- Hf6AuSb2 in P-62m: r2SCAN meta-GGA permittivity at 633 nm (ε1) -0.89, permittivity at 633 nm (ε2) 21
- Zr5Ru4Ag in P4/mmm: r2SCAN meta-GGA permittivity at 633 nm (ε1) 1.8, permittivity at 633 nm (ε2) 21
- Ti3W3B4 in Amm2: r2SCAN meta-GGA permittivity at 633 nm (ε1) 7.4, permittivity at 633 nm (ε2) 25
- La2Au3Zn4Ge in P-4m2: r2SCAN meta-GGA permittivity at 633 nm (ε1) -8.4, permittivity at 633 nm (ε2) 18
- La2IrPd in Amm2: r2SCAN meta-GGA permittivity at 633 nm (ε1) 4.2, permittivity at 633 nm (ε2) 24
- Ti3Rh4Zn in P4/mmm: r2SCAN meta-GGA permittivity at 633 nm (ε1) 11, permittivity at 633 nm (ε2) 18
- Mo2N in R-3m: r2SCAN meta-GGA permittivity at 633 nm (ε1) 3.9, permittivity at 633 nm (ε2) 24
- Sc2HfPt2 in P4/mbm: r2SCAN meta-GGA permittivity at 633 nm (ε1) -6.5, permittivity at 633 nm (ε2) 18
- Mg6Ir11B6 in Pmmm: r2SCAN meta-GGA permittivity at 633 nm (ε1) 4.8, permittivity at 633 nm (ε2) 18
- BiInS2 in P21/m: r2SCAN+rVV10 permittivity at 633 nm (ε1) 14, permittivity at 633 nm (ε2) 4.5
- ordered Hf0.2Ti0.8Ir in P4/mmm: r2SCAN meta-GGA permittivity at 633 nm (ε1) 16, permittivity at 633 nm (ε2) 25
- BaCaAu2In in I-4m2: r2SCAN meta-GGA permittivity at 633 nm (ε1) -9.0, permittivity at 633 nm (ε2) 14
- Cu5Au2Ga in I4/mmm: r2SCAN meta-GGA permittivity at 633 nm (ε1) -14, permittivity at 633 nm (ε2) 5.8
- Y6BiP3S2 in C2/m: r2SCAN meta-GGA permittivity at 633 nm (ε1) 5.7, permittivity at 633 nm (ε2) 4.6
- RhSi in P21/c: r2SCAN meta-GGA permittivity at 633 nm (ε1) 12, permittivity at 633 nm (ε2) 20
- SrRh2H7 in Cmmm: r2SCAN meta-GGA permittivity at 633 nm (ε1) 1.4, permittivity at 633 nm (ε2) 6.9
- W3Mo13 in Amm2: r2SCAN meta-GGA permittivity at 633 nm (ε1) 3.7, permittivity at 633 nm (ε2) 32
- Sr2Rh4GeAs3 in P-4m2: r2SCAN meta-GGA permittivity at 633 nm (ε1) -3.5, permittivity at 633 nm (ε2) 11
- Cu6Zn5Ge in P2/m: r2SCAN meta-GGA permittivity at 633 nm (ε1) -17, permittivity at 633 nm (ε2) 15
- Au2ZnAl6 in Immm: r2SCAN meta-GGA permittivity at 633 nm (ε1) 4.9, permittivity at 633 nm (ε2) 7.4
- Sr2Zn4Ga in P21/m: r2SCAN meta-GGA permittivity at 633 nm (ε1) -5.8, permittivity at 633 nm (ε2) 18
- Ag2In in Cmcm: r2SCAN meta-GGA permittivity at 633 nm (ε1) -9.5, permittivity at 633 nm (ε2) 16
- ScHfIn6 in P4/mmm: r2SCAN meta-GGA permittivity at 633 nm (ε1) -8.6, permittivity at 633 nm (ε2) 29
- CaLa3Rh in Pm-3m: r2SCAN meta-GGA permittivity at 633 nm (ε1) -4.3, permittivity at 633 nm (ε2) 14
- AuBi3 in P21/m: r2SCAN+rVV10 permittivity at 633 nm (ε1) -22, permittivity at 633 nm (ε2) 32
- PdV2Se2S4 in C2/m: r2SCAN+rVV10 permittivity at 633 nm (ε1) 11, permittivity at 633 nm (ε2) 12
- LuPdAl in P-62m: r2SCAN meta-GGA permittivity at 633 nm (ε1) -2.3, permittivity at 633 nm (ε2) 13
- Ca6Mg2Rh in Fm-3m: r2SCAN meta-GGA permittivity at 633 nm (ε1) -8.8, permittivity at 633 nm (ε2) 5.2
- Zr2Rh5Sn in Pbam: r2SCAN meta-GGA permittivity at 633 nm (ε1) 15, permittivity at 633 nm (ε2) 32
- Sr3ZnGa in Cmcm: r2SCAN+rVV10 permittivity at 633 nm (ε1) -8.5, permittivity at 633 nm (ε2) 11
- La3YNi8 in R3m: r2SCAN meta-GGA permittivity at 633 nm (ε1) 3.0, permittivity at 633 nm (ε2) 25
- ZrVRh6 in P4/mmm: r2SCAN meta-GGA permittivity at 633 nm (ε1) -17, permittivity at 633 nm (ε2) 44